First-principles data

Q: What does rev-vdW-DF2 give for H abstraction, Mo((CH3)3CN)2(N(CH3)2)2(ads) → Mo(CH3C(CH2)(CH3)N)((CH3)3CN)(N(CH3)2)2(ads) + H(ads), on Mo(110) with 24.0 B atoms/nm² preadsorbed (slab area 1.75 × 10⁻¹⁴ cm² per cell) (remark: the barrier may be far too high, as the path may not begin at the reactant's lowest pose; the search may have missed a lower arrangement of the layer)?
A: The magnitude of the TS imaginary frequency with the slab atoms held fixed is 508 cm-1, the net Bader charge of the adsorbate at the transition state is -2.31 e and the ΔZPE‡ (forward) is -0.08 eV.